Compound & Symmetry & Method & Result \\
\hline
ThOTe & P4/nmm & r2SCAN & first-neighbor distance r(Th–O) 2.41 Å; first-neighbor distance r(Th–Te) 3.29 Å \\
orthorhombic VTiO4 & No. 31 & r²SCAN+U & first-neighbor distance r(V–O) 1.73 Å; first-neighbor distance r(Ti–O) 1.90 Å \\
monoclinic Al2Sr2GeO7 & No. 4 & r2SCAN & first-neighbor distance r(Al–O) 1.72 Å; first-neighbor distance r(Ge–O) 1.72 Å; first-neighbor distance r(Sr–O) 2.48 Å \\
cubic CrLaO3 & No. 221 & r²SCAN+U & first-neighbor distance r(Cr–O) 1.94 Å; first-neighbor distance r(La–O) 2.74 Å \\
monoclinic Fe3(PO4)2·8H2O & No. 12 & r²SCAN+U+rVV10 & first-neighbor distance r(H–O) 0.98 Å; first-neighbor distance r(P–O) 1.53 Å; first-neighbor distance r(Fe–O) 2.03 Å \\
hexagonal InLuO3 & No. 185 & r2SCAN & first-neighbor distance r(In–O) 2.09 Å; first-neighbor distance r(Lu–O) 2.22 Å \\
triclinic MoLi4O5 & No. 2 & r2SCAN & first-neighbor distance r(Mo–O) 1.81 Å; first-neighbor distance r(Li–O) 2.00 Å \\
rhombohedral BaNiSe2O8 & No. 148 & r²SCAN+U & first-neighbor distance r(Se–O) 1.65 Å; first-neighbor distance r(Ni–O) 2.07 Å; first-neighbor distance r(Ba–O) 2.92 Å \\
α-HC(NH2)2SnI3 & Amm2 & r2SCAN & first-neighbor distance r(N–H) 1.01 Å; first-neighbor distance r(C–H) 1.09 Å; first-neighbor distance r(Sn–I) 3.02 Å \\
monoclinic WNa3KO5 & No. 12 & r2SCAN & first-neighbor distance r(W–O) 1.82 Å; first-neighbor distance r(Na–O) 2.26 Å; first-neighbor distance r(K–O) 2.84 Å \\
RbCeSe2 & R-3m & r²SCAN+rVV10 & first-neighbor distance r(Ce–Se) 3.00 Å; first-neighbor distance r(Rb–Se) 3.45 Å \\
rock-salt InAs & - & r2SCAN & first-neighbor distance r(In–As) 2.84 Å \\
monoclinic ScSe2 & No. 12 & r2SCAN & shortest Se–Se distance 2.38 Å; first-neighbor distance r(Sc–Se) 2.68 Å \\
tetragonal ZnCdMg6O8 & No. 123 & r2SCAN & first-neighbor distance r(Zn–O) 2.01 Å; first-neighbor distance r(Mg–O) 2.09 Å; first-neighbor distance r(Cd–O) 2.16 Å \\
tetragonal ZnCa4O5 & No. 79 & r2SCAN & first-neighbor distance r(Zn–O) 2.05 Å; first-neighbor distance r(Ca–O) 2.32 Å \\
trigonal Na2PtO6H6 & No. 147 & r²SCAN+rVV10 & first-neighbor distance r(O–H) 0.98 Å; first-neighbor distance r(Pt–O) 2.02 Å; first-neighbor distance r(Na–O) 2.31 Å \\